Relaxed structures from a DFT study of C on Ga's site at the Ga core of the Lomer edge dislocation in GaAs (F-43m)

They can include metastable forms and reference structures, such as a clean host or a free molecule. Learned potentials proposed many of the starting structures, and made any amorphous part.

The defect in the dipole's cell (As280CGa279, charge +1), relaxed in r2SCAN:
560
Lattice="19.9079 -20.1493 -2.0116 19.9108 20.1493 1.9971 0 0 16.0337" pbc="T T T"
As 10.615 -5.165 -0.294
Ga 8.657 -6.6 -0.083
Ga 12.574 -6.6 -0.084
Ga 19.95 -18.003 -0.008
As 22.049 -16.572 -0.011
As 18.073 -16.508 -0.008
Ga 20.444 -12.255 -0.007
Ga 24.436 -12.292 -0.009
Ga 16.544 -12.137 -0.002
Ga 12.631 -11.98 -0.006
As 26.513 -10.889 -0.01
As 18.535 -10.758 -0.005
As 22.457 -10.819 -0.009
As 10.615 -10.675 -0.003
As 14.633 -10.672 -0.002
Ga 16.521 -6.581 -0.003
Ga 20.371 -6.477 -0.01
Ga 24.379 -6.47 -0.01
Ga 28.468 -6.38 -0.011
Ga 32.583 -6.38 -0.012
As 6.702 -5.237 0.007
As 14.529 -5.237 0.006
As 18.355 -5.034 -0.009
As 22.317 -5.026 -0.009
As 26.355 -4.975 -0.01
As 34.695 -4.975 -0.012
As 30.525 -4.856 -0.01
Ga 9.408 -1.3 -0.015
Ga 11.823 -1.3 -0.015
Ga 5.564 -0.827 0.002
Ga 15.667 -0.826 -0.002
Ga 1.546 -0.742 -0.001
Ga 19.686 -0.742 -0.008
Ga 23.724 -0.697 -0.009
Ga 37.326 -0.697 -0.014
Ga 27.817 -0.619 -0.011
Ga 33.234 -0.619 -0.013
As 8.65 -7.94 1.949
As 12.58 -7.94 1.948
Ga 10.615 -3.987 1.91
As 19.55 -19.4 1.998
Ga 18.289 -15.092 1.999
Ga 22.261 -15.148 1.994
As 24.355 -13.754 1.99
As 20.332 -13.677 1.996
As 16.473 -13.512 2.001
Ga 18.533 -9.367 1.999
Ga 22.457 -9.372 1.995
Ga 26.501 -9.399 1.994
Ga 10.615 -9.315 1.988
Ga 14.592 -9.281 1.97
As 16.58 -7.936 2.002
As 20.47 -7.902 1.995
As 24.464 -7.932 1.994
As 28.511 -7.879 1.994
Ga 6.827 -3.871 2.008
Ga 14.404 -3.871 2.006
Ga 18.168 -3.626 1.999
Ga 22.134 -3.596 1.996
Ga 26.222 -3.519 1.995
Ga 34.829 -3.519 1.993
Ga 30.526 -3.361 1.993
As 8.769 -2.513 2.004
As 12.462 -2.514 2.004
As 5.114 -2.216 2.003
As 16.117 -2.215 1.999
As 20.052 -2.146 1.997
As 24.06 -2.115 1.996
As 36.99 -2.115 1.991
As 28.223 -2.021 1.994
As 32.827 -2.021 1.992
Ga 8.205 1.873 1.988
Ga 13.027 1.873 1.985
Ga 4.059 2.089 2.001
Ga 17.173 2.089 1.994
Ga 21.191 2.147 1.995
Ga 25.128 2.207 1.996
Ga 35.924 2.208 1.99
Ga 28.792 2.684 1.994
Ga 32.259 2.683 1.992
As 10.616 3.091 1.995
As 6.258 3.438 1.989
As 14.974 3.437 1.986
As 19.091 3.577 1.995
As 23.068 3.641 1.996
As 26.769 3.935 1.994
As 34.282 3.935 1.992
As 30.526 4.28 1.994
Ga 8.602 7.714 2.001
Ga 12.632 7.714 2
Ga 16.706 7.857 1.998
Ga 20.698 7.894 1.997
Ga 24.597 8.012 1.999
Ga 28.51 8.169 1.993
As 10.617 9.239 2
As 14.628 9.26 1.999
As 18.684 9.33 1.998
As 22.606 9.392 1.996
As 26.508 9.477 1.998
Ga 24.621 13.568 1.997
Ga 16.764 13.679 1.998
Ga 20.77 13.672 1.995
As 18.825 15.124 1.997
As 22.787 15.115 1.994
As 10.615 -5.33 3.948
Ga 19.944 -17.998 4.004
As 22.043 -16.568 4
As 18.068 -16.503 4.005
Ga 20.441 -12.255 4.001
Ga 24.438 -12.3 3.999
Ga 16.526 -12.115 3.994
Ga 12.628 -11.963 3.999
As 26.513 -10.892 3.998
As 18.532 -10.756 4.003
As 22.458 -10.823 3.998
As 10.615 -10.652 3.996
As 14.616 -10.636 3.983
Ga 8.643 -6.656 3.995
Ga 12.588 -6.655 3.994
Ga 16.508 -6.566 4.004
Ga 20.375 -6.479 4
Ga 24.381 -6.471 3.999
Ga 28.469 -6.38 3.997
Ga 32.581 -6.38 3.996
As 6.72 -5.23 4.008
As 14.51 -5.23 4.006
As 18.362 -5.038 4.002
As 22.322 -5.029 4
As 26.358 -4.976 3.998
As 34.692 -4.976 3.996
As 30.525 -4.856 3.997
Ga 9.399 -1.245 4.01
Ga 11.832 -1.245 4.01
Ga 5.548 -0.826 4.008
Ga 15.683 -0.825 4.004
Ga 1.534 -0.741 4.009
Ga 19.697 -0.741 4.002
Ga 23.731 -0.696 4.001
Ga 37.32 -0.696 3.996
Ga 27.821 -0.618 3.999
Ga 33.231 -0.618 3.997
As 7.75 0.518 4.005
As 13.48 0.519 4.003
As 3.675 0.692 4.007
As 17.556 0.692 4.001
As 21.589 0.749 4.002
As 25.624 0.821 4.001
As 35.428 0.822 3.996
As 29.282 1.348 3.999
As 31.769 1.349 3.998
Ga 10.616 4.624 4.003
Ga 6.412 4.89 3.998
Ga 14.82 4.889 3.995
Ga 18.881 5.001 4
Ga 22.852 5.057 4.002
Ga 26.68 5.308 3.999
Ga 34.371 5.309 3.997
Ga 30.526 5.58 3.998
As 8.584 6.203 4.002
As 12.649 6.203 4.001
As 16.786 6.395 3.998
As 20.81 6.472 4.001
As 24.668 6.637 4.002
As 28.517 6.841 4
As 32.535 6.842 3.998
Ga 10.617 10.743 4.005
Ga 14.641 10.751 4.003
Ga 18.685 10.776 4.002
Ga 22.608 10.783 4.001
Ga 26.55 10.868 3.97
As 16.678 12.217 4.003
As 20.671 12.247 4
As 24.561 12.213 4.002
As 12.63 12.271 4.004
Ga 22.974 16.523 4.002
Ga 19.008 16.554 4.003
As 21.089 18.003 4.001
As 19.551 -19.402 6.006
Ga 18.278 -15.076 6.006
Ga 22.258 -15.147 6.006
As 24.353 -13.752 6.008
As 20.329 -13.675 6.006
As 16.46 -13.489 6.007
Ga 18.534 -9.362 6.006
Ga 22.459 -9.374 6.002
Ga 26.502 -9.399 6.002
Ga 10.615 -9.32 6.008
Ga 14.615 -9.313 6.007
As 8.618 -7.991 6.009
As 12.612 -7.99 6.008
As 16.581 -7.934 6.006
As 20.475 -7.903 6.004
As 24.466 -7.933 6.002
As 28.512 -7.879 6.001
Ga 10.615 -4.024 6.008
Ga 6.834 -3.866 6.009
Ga 14.398 -3.866 6.008
Ga 18.169 -3.626 6.005
Ga 22.136 -3.597 6.004
Ga 26.224 -3.52 6.002
Ga 34.828 -3.52 6
Ga 30.526 -3.361 6.001
As 8.784 -2.52 6.008
As 12.447 -2.522 6.009
As 5.114 -2.217 6.011
As 16.117 -2.216 6.006
As 20.054 -2.147 6.005
As 24.062 -2.117 6.004
As 36.988 -2.117 5.999
As 28.224 -2.022 6.002
As 32.827 -2.022 6
Ga 8.187 1.905 6.01
Ga 13.045 1.905 6.007
Ga 4.052 2.094 6.012
Ga 17.181 2.094 6.006
Ga 21.196 2.151 6.007
Ga 25.131 2.211 6.006
Ga 35.92 2.212 6
Ga 28.793 2.687 6.004
Ga 32.258 2.687 6.003
As 10.616 3.098 6.009
As 6.242 3.456 6.01
As 14.989 3.456 6.007
As 19.097 3.581 6.006
As 23.072 3.646 6.009
As 26.771 3.94 6.006
As 34.28 3.94 6.003
As 30.526 4.285 6.005
Ga 8.601 7.709 6.009
Ga 12.632 7.709 6.008
Ga 16.703 7.849 6.006
Ga 20.701 7.894 6.005
Ga 24.616 8.035 5.995
Ga 28.514 8.186 5.997
As 10.617 9.235 6.008
As 14.628 9.257 6.007
As 18.683 9.326 6.005
As 22.609 9.394 6.004
As 26.525 9.513 5.983
Ga 24.634 13.584 6.005
Ga 16.761 13.678 6.007
Ga 20.767 13.67 6.005
As 18.82 15.121 6.006
As 22.779 15.111 6.005
Ga 19.948 -18 8.008
As 22.048 -16.572 8.01
As 18.071 -16.505 8.006
Ga 20.439 -12.252 8.009
Ga 24.434 -12.29 8.008
Ga 16.525 -12.113 8.019
Ga 12.627 -11.963 8.016
As 26.512 -10.889 8.007
As 18.531 -10.754 8.01
As 22.454 -10.817 8.008
As 10.615 -10.651 8.021
As 14.615 -10.635 8.031
Ga 8.643 -6.656 8.023
Ga 12.588 -6.655 8.021
Ga 16.508 -6.566 8.009
Ga 20.375 -6.48 8.008
Ga 24.381 -6.472 8.007
Ga 28.469 -6.38 8.005
Ga 32.581 -6.381 8.004
As 6.72 -5.23 8.011
As 14.511 -5.23 8.009
As 18.362 -5.039 8.009
As 22.322 -5.029 8.008
As 26.358 -4.976 8.006
As 34.692 -4.977 8.004
As 30.525 -4.856 8.005
Ga 9.399 -1.244 8.007
Ga 11.832 -1.245 8.007
Ga 5.548 -0.826 8.013
Ga 15.682 -0.825 8.009
Ga 1.535 -0.743 8.016
Ga 19.697 -0.743 8.009
Ga 23.731 -0.697 8.008
Ga 37.32 -0.697 8.003
Ga 27.82 -0.619 8.007
Ga 33.231 -0.619 8.005
As 7.75 0.519 8.014
As 13.48 0.519 8.012
As 3.675 0.691 8.017
As 17.556 0.692 8.01
As 21.589 0.747 8.009
As 25.624 0.82 8.009
As 35.428 0.821 8.003
As 29.282 1.347 8.006
As 31.769 1.347 8.005
Ga 10.616 4.624 8.014
Ga 6.411 4.891 8.022
Ga 14.822 4.89 8.019
Ga 18.883 5.002 8.012
Ga 22.863 5.072 8.01
Ga 26.684 5.319 8.007
Ga 34.367 5.319 8.005
Ga 30.526 5.591 8.006
As 8.583 6.204 8.016
As 12.649 6.203 8.015
As 16.788 6.396 8.016
As 20.812 6.474 8.01
As 24.68 6.66 8.008
As 28.518 6.856 8.007
As 32.533 6.857 8.005
Ga 10.617 10.743 8.012
Ga 14.64 10.75 8.011
Ga 18.683 10.775 8.009
Ga 22.607 10.788 8.008
Ga 26.526 10.835 8.007
As 16.675 12.216 8.011
As 20.666 12.246 8.009
As 24.56 12.215 8.007
As 12.63 12.27 8.012
Ga 22.973 16.523 8.009
Ga 19.006 16.552 8.01
As 21.087 18.002 8.009
As 10.615 -5.331 8.069
As 19.558 -19.403 10.014
Ga 18.289 -15.091 10.011
Ga 22.26 -15.146 10.012
As 20.33 -13.676 10.012
As 24.351 -13.746 10.012
As 16.472 -13.511 10.011
Ga 18.533 -9.366 10.014
Ga 22.456 -9.37 10.013
Ga 26.501 -9.397 10.011
Ga 10.615 -9.315 10.029
Ga 14.591 -9.281 10.044
As 16.58 -7.936 10.012
As 20.469 -7.9 10.015
As 24.464 -7.931 10.012
As 28.511 -7.878 10.01
Ga 6.828 -3.871 10.011
Ga 14.404 -3.871 10.009
Ga 18.168 -3.627 10.012
Ga 22.134 -3.597 10.012
Ga 26.222 -3.52 10.01
Ga 34.829 -3.52 10.008
Ga 30.526 -3.361 10.009
As 8.769 -2.513 10.013
As 12.462 -2.514 10.013
As 5.114 -2.216 10.018
As 16.117 -2.215 10.014
As 20.052 -2.147 10.014
As 24.06 -2.116 10.012
As 36.99 -2.116 10.007
As 28.223 -2.022 10.011
As 32.827 -2.022 10.009
Ga 8.205 1.873 10.032
Ga 13.027 1.873 10.03
Ga 4.059 2.089 10.023
Ga 17.174 2.089 10.016
Ga 21.193 2.149 10.012
Ga 25.13 2.21 10.011
Ga 35.922 2.211 10.006
Ga 28.793 2.687 10.009
Ga 32.259 2.686 10.008
As 10.616 3.091 10.023
As 6.257 3.438 10.031
As 14.974 3.437 10.028
As 19.092 3.577 10.016
As 23.07 3.644 10.01
As 26.77 3.939 10.008
As 34.281 3.939 10.006
As 30.526 4.285 10.007
Ga 8.601 7.715 10.017
Ga 12.632 7.714 10.016
Ga 16.708 7.858 10.015
Ga 20.703 7.897 10.013
Ga 24.616 8.036 10.02
Ga 28.514 8.186 10.015
As 10.617 9.239 10.017
As 14.63 9.26 10.016
As 18.687 9.331 10.016
As 22.611 9.395 10.011
As 26.526 9.514 10.031
Ga 24.634 13.584 10.01
Ga 16.761 13.677 10.015
Ga 20.767 13.669 10.013
As 18.82 15.12 10.014
As 22.779 15.11 10.012
As 8.65 -7.94 10.069
As 12.579 -7.939 10.068
Ga 10.615 -3.987 10.107
Ga 19.949 -18.001 12.017
As 22.047 -16.569 12.016
As 18.072 -16.507 12.016
Ga 20.444 -12.254 12.017
Ga 24.436 -12.291 12.016
Ga 16.544 -12.137 12.015
Ga 12.631 -11.98 12.021
As 26.513 -10.889 12.015
As 18.535 -10.758 12.018
As 22.457 -10.818 12.016
As 10.615 -10.675 12.019
As 14.633 -10.672 12.016
Ga 16.521 -6.581 12.017
Ga 20.37 -6.476 12.02
Ga 24.378 -6.47 12.016
Ga 28.468 -6.379 12.015
Ga 32.582 -6.38 12.014
As 6.702 -5.237 12.012
As 14.528 -5.237 12.01
As 18.354 -5.034 12.02
As 22.317 -5.026 12.017
As 26.355 -4.975 12.015
As 34.695 -4.976 12.013
As 30.525 -4.856 12.013
Ga 9.408 -1.3 12.032
Ga 11.823 -1.301 12.032
Ga 5.563 -0.826 12.019
Ga 15.667 -0.826 12.015
Ga 1.545 -0.742 12.024
Ga 19.687 -0.742 12.017
Ga 23.725 -0.697 12.015
Ga 37.326 -0.696 12.011
Ga 27.818 -0.618 12.014
Ga 33.233 -0.618 12.012
As 3.686 0.686 12.028
As 17.545 0.686 12.022
As 21.582 0.746 12.017
As 25.62 0.82 12.016
As 35.431 0.821 12.01
As 29.282 1.347 12.013
As 31.77 1.347 12.012
Ga 10.616 4.632 12.019
Ga 6.408 4.901 12.022
Ga 14.825 4.901 12.019
Ga 18.882 5.004 12.018
Ga 22.853 5.058 12.015
Ga 26.68 5.309 12.014
Ga 34.371 5.309 12.012
Ga 30.526 5.58 12.013
As 8.583 6.208 12.022
As 12.65 6.208 12.021
As 16.79 6.402 12.019
As 20.811 6.473 12.017
As 24.668 6.638 12.012
As 28.517 6.841 12.013
As 32.535 6.842 12.011
Ga 10.617 10.745 12.021
Ga 14.641 10.752 12.02
Ga 18.686 10.778 12.02
Ga 22.609 10.784 12.016
Ga 26.55 10.868 12.044
As 16.678 12.218 12.02
As 20.672 12.248 12.02
As 24.562 12.214 12.013
As 12.63 12.272 12.021
Ga 22.974 16.522 12.015
Ga 19.008 16.553 12.018
As 21.09 18.002 12.018
Ga 8.657 -6.6 12.102
Ga 12.573 -6.599 12.1
As 7.773 0.481 12.057
As 13.458 0.481 12.054
As 10.615 -5.165 12.311
As 19.558 -19.404 14.02
Ga 18.289 -15.091 14.022
Ga 22.26 -15.146 14.021
As 20.331 -13.676 14.021
As 24.351 -13.746 14.02
As 16.473 -13.511 14.023
Ga 18.541 -9.369 14.023
Ga 22.46 -9.372 14.02
Ga 26.502 -9.397 14.019
Ga 10.615 -9.342 14.025
Ga 14.64 -9.341 14.024
As 8.602 -8.033 14.026
As 12.628 -8.032 14.025
As 16.588 -7.941 14.024
As 20.475 -7.903 14.022
As 24.466 -7.932 14.02
As 28.512 -7.878 14.019
C 10.615 -4.015 14.025
Ga 6.913 -3.929 14.026
Ga 14.318 -3.929 14.025
Ga 18.096 -3.625 14.022
Ga 22.104 -3.596 14.021
Ga 26.211 -3.52 14.019
Ga 34.84 -3.52 14.017
Ga 30.526 -3.363 14.018
As 9.023 -2.762 14.025
As 12.208 -2.762 14.026
As 5.232 -2.224 14.027
As 15.998 -2.223 14.023
As 19.999 -2.152 14.021
As 24.039 -2.118 14.02
As 37.011 -2.117 14.015
As 28.217 -2.023 14.019
As 32.834 -2.023 14.017
Ga 8.195 1.912 14.027
Ga 13.037 1.912 14.024
Ga 4.057 2.094 14.028
Ga 17.176 2.094 14.022
Ga 21.192 2.148 14.021
Ga 25.128 2.208 14.02
Ga 35.924 2.209 14.014
Ga 28.792 2.683 14.018
Ga 32.259 2.683 14.017
As 10.616 3.105 14.025
As 6.246 3.457 14.027
As 14.986 3.457 14.024
As 19.093 3.58 14.022
As 23.068 3.642 14.02
As 26.769 3.935 14.018
As 34.282 3.935 14.016
As 30.526 4.28 14.017
Ga 8.602 7.715 14.026
Ga 12.631 7.715 14.025
Ga 16.705 7.858 14.023
Ga 20.698 7.895 14.021
Ga 24.597 8.012 14.016
Ga 28.51 8.169 14.019
As 10.617 9.24 14.026
As 14.628 9.26 14.024
As 18.684 9.33 14.023
As 22.606 9.392 14.019
As 26.508 9.477 14.016
Ga 24.621 13.568 14.017
Ga 16.764 13.679 14.025
Ga 20.771 13.673 14.025
As 18.825 15.123 14.023
As 22.787 15.115 14.024
As 7.773 0.481 15.997
As 13.457 0.481 15.994
As 3.686 0.686 16.029
As 17.545 0.686 16.022
As 21.581 0.745 16.024
As 25.62 0.819 16.024
As 35.432 0.82 16.019
As 29.282 1.346 16.023
As 31.769 1.346 16.021
Ga 10.616 4.631 16.031
Ga 6.408 4.901 16.032
Ga 14.825 4.901 16.028
Ga 18.881 5.003 16.026
Ga 22.853 5.058 16.025
Ga 26.678 5.306 16.023
Ga 34.373 5.306 16.021
Ga 30.526 5.577 16.022
As 8.583 6.208 16.03
As 12.649 6.208 16.029
As 16.789 6.402 16.028
As 20.81 6.473 16.026
As 24.668 6.638 16.024
As 28.516 6.837 16.023
As 32.536 6.837 16.021
Ga 10.617 10.745 16.03
Ga 14.64 10.752 16.029
Ga 18.682 10.776 16.028
Ga 22.601 10.781 16.025
Ga 26.502 10.808 16.024
As 16.676 12.217 16.028
As 20.666 12.246 16.026
As 24.553 12.208 16.024
As 12.63 12.271 16.029
Ga 23.045 16.524 16.025
Ga 19.038 16.554 16.027
As 21.142 17.997 16.025
